DFT results

Q: What does r²SCAN give for LuRhO3 perovskite (no spin)?
A: The mass density is 9.79 g/cc and the atomization energy per atom is 6.07 eV per atom.

Q: What does r²SCAN give for CaBi2ZrS6 [#15]?
A: The mass density is 4.60 g/cc, the energy above the convex hull of competing phases is 24 meV/atom and the atomization energy per atom is 4.23 eV per atom.

Q: What does r²SCAN give for Co2Ga3 [#139]?
A: The mass density is 7.81 g/cc, the energy above the convex hull of competing phases is 87 meV/atom, the atomization energy per atom is 3.70 eV per atom and the density of states at the Fermi level is 0.39 per eV per atom.

Task: estimate the r²SCAN+rVV10 result for As9F [#146].
Answer: mass density 3.83 g/cc, energy above the convex hull of competing phases 77 meV/atom and atomization energy per atom 3.07 eV per atom

Task: estimate the r²SCAN result for Na2NiCoO4 [Imma].
Answer: mass density 5.05 g/cc, energy above the convex hull of competing phases 38 meV/atom and atomization energy per atom 4.32 eV per atom

Q: What does r²SCAN give for MgAl2GeO6 [#14]?
A: The mass density is 4.08 g/cc, the energy above the convex hull of competing phases is 33 meV/atom and the atomization energy per atom is 5.78 eV per atom.

Q: What does r²SCAN give for V3Fe8Ni12B6 [Fm-3m]?
A: The mass density is 7.87 g/cc, the atomization energy per atom is 5.21 eV per atom and the density of states at the Fermi level is 0.664 per eV per atom.

Task: estimate the r²SCAN result for La2ScNiPt2C4 [#6].
Answer: mass density 8.34 g/cc, energy above the convex hull of competing phases 94 meV/atom, atomization energy per atom 6.41 eV per atom and density of states at the Fermi level 0.45 per eV per atom

Task: estimate the r²SCAN+rVV10 result for PbZnO2(OH)2 [P21/c].
Answer: mass density 7.33 g/cc, energy above the convex hull of competing phases -29 meV/atom and atomization energy per atom 3.84 eV per atom

Q: What does r²SCAN+U give for CaMnTc2O6 [P42/nmc]?
A: The mass density is 5.72 g/cc and the energy above the convex hull of competing phases is -1 meV/atom.

Task: estimate the r²SCAN result for Zr2TiO6 [#7].
Answer: mass density 5.33 g/cc, energy above the convex hull of competing phases 16 meV/atom and atomization energy per atom 7.27 eV per atom

Task: estimate the r²SCAN result for ZnAlN [#36].
Answer: mass density 4.85 g/cc, energy above the convex hull of competing phases 50 meV/atom, atomization energy per atom 4.32 eV per atom and density of states at the Fermi level 0.11 per eV per atom

Task: estimate the r²SCAN result for FeIr4Al3 [#123].
Answer: mass density 13.98 g/cc, energy above the convex hull of competing phases 9 meV/atom, atomization energy per atom 6.32 eV per atom and density of states at the Fermi level 0.20 per eV per atom

Q: What does r²SCAN+U give for NiFe2O4 [Imma]?
A: The mass density is 5.29 g/cc and the energy above the convex hull of competing phases is 34 meV/atom.
Experimentally, NiFe2O4 (spinel, Fd-3m) has a density of 5.268 g/cm³.

Task: estimate the r²SCAN+rVV10 result for Hg2ZnO3 [#194].
Answer: mass density 11.45 g/cc, energy above the convex hull of competing phases 191 meV/atom, atomization energy per atom 2.62 eV per atom and density of states at the Fermi level 0.11 per eV per atom

Task: estimate the r²SCAN result for Ti2TaN2 [C2/m].
Answer: mass density 8.82 g/cc, energy above the convex hull of competing phases 11 meV/atom, atomization energy per atom 6.94 eV per atom and density of states at the Fermi level 0.41 per eV per atom

Task: estimate the r²SCAN+rVV10 result for WNi3P5 [#31].
Answer: mass density 7.00 g/cc, energy above the convex hull of competing phases 46 meV/atom, atomization energy per atom 4.99 eV per atom and density of states at the Fermi level 0.32 per eV per atom

Q: What does HSE give for Zr3MoN5 [#2]?
A: The mass density is 7.06 g/cc.

Task: estimate the r²SCAN+U result for TlFeCO4 [P4/nmm].
Answer: mass density 5.13 g/cc and energy above the convex hull of competing phases 340 meV/atom

Task: estimate the r²SCAN+rVV10 result for InSnSiN3 [#9].
Answer: mass density 6.62 g/cc, energy above the convex hull of competing phases 213 meV/atom and atomization energy per atom 4.58 eV per atom

Q: What does r²SCAN give for ScMnSi [Pnma]?
A: The mass density is 4.28 g/cc, the atomization energy per atom is 4.65 eV per atom and the density of states at the Fermi level is 0.611 per eV per atom.
As measured, ScMnSi (Fe2P type, P-62m) has a density of 4.44 g/cm³ (X-ray density, X-ray diffraction).

Task: estimate the r²SCAN+rVV10 result for HoMnPS [#62].
Answer: mass density 5.43 g/cc and energy above the convex hull of competing phases 74 meV/atom

Q: What does r²SCAN give for ZnTi2Se4 [Fd-3m]?
A: The mass density is 5.16 g/cc, the energy above the convex hull of competing phases is 31 meV/atom, the atomization energy per atom is 4.18 eV per atom and the density of states at the Fermi level is 0.44 per eV per atom.

Q: What does r²SCAN+rVV10 give for AlSnAsO4 [P42/m]?
A: The mass density is 5.08 g/cc, the energy above the convex hull of competing phases is 130 meV/atom and the atomization energy per atom is 5.16 eV per atom.

Task: estimate the r²SCAN result for Ba3Fe2Sc2GePO5 [#107].
Answer: mass density 5.45 g/cc, energy above the convex hull of competing phases 23 meV/atom, atomization energy per atom 5.62 eV per atom and density of states at the Fermi level 0.14 per eV per atom

Q: What does r²SCAN give for Mg3InN3 [Ima2]?
A: The mass density is 4.20 g/cc, the energy above the convex hull of competing phases is 23 meV/atom and the atomization energy per atom is 3.79 eV per atom.

Q: What does r²SCAN give for Zn3PtO5 [#55]?
A: The mass density is 7.70 g/cc, the energy above the convex hull of competing phases is 4 meV/atom and the atomization energy per atom is 4.02 eV per atom.

Task: estimate the r²SCAN+U result for ilmenite-type MnGeO3.
Answer: mass density 5.57 g/cc and energy above the convex hull of competing phases -11 meV/atom
In the lab, MnGeO3 (orthopyroxene, Pbca) shows a density of 4.777 g/cm³ (calculated from lattice constants, X-ray diffraction).

Task: estimate the r²SCAN result for Al3OF7 [#5].
Answer: mass density 3.62 g/cc, energy above the convex hull of competing phases 73 meV/atom and atomization energy per atom 5.51 eV per atom

Task: estimate the r²SCAN+rVV10 result for Cu3Sb2 [Pnma].
Answer: mass density 8.35 g/cc, energy above the convex hull of competing phases 116 meV/atom, atomization energy per atom 3.48 eV per atom and density of states at the Fermi level 0.36 per eV per atom

Q: What does rev-vdW-DF2 give for ordered GeSe0.5S0.5 [#160]?
A: The mass density is 4.88 g/cc and the energy above the convex hull of competing phases is 22 meV/atom.

Task: estimate the r²SCAN+rVV10 result for CoTiW2S6 [#193].
Answer: mass density 6.80 g/cc, energy above the convex hull of competing phases 54 meV/atom, atomization energy per atom 5.49 eV per atom and density of states at the Fermi level 0.17 per eV per atom